DFT results

| crystal | symmetry | functional | density [g/cc] | energy relative to the most stable decomposition products [meV per atom] | cohesive energy (E_coh) [eV per atom] | DOS at the Fermi level [per eV per atom] |
|---|---|---|---|---|---|---|
| LaMn2N3Ni | P6322, No. 182 | DFT (r2SCAN) | 5.75 | 346 | 4.68 | 0.15 |